First-principles data

According to HSE06, monoclinic ordered Cs0.4Li0.6Br (C2/m, no. 12) has a volume of 31.9 Å³/atom.
At the revTPSS level, the neutral Ag vacancy (site 2 of 2) in monoclinic AgSAsO (P2_1, no. 4) (32-atom cell) shows a calculated widest gap near the Fermi level of 1.722 eV and a calculated gap between filled and empty levels of 0.000 eV.